Computed values

* SnSi₄C₅ (space group No. 156), +2% uniaxial deformation along [11̄00]: DFT (PBEsol) mean strain normal to the load axis -0.309 %